crystal & symmetry & functional & density [g/cm³] & energy above competing phases [meV/atom] & states at Fermi level [per eV per atom] \\
\hline
Rh2As & No. 225 & r²SCAN & 10.09 & -117 & 0.34 \\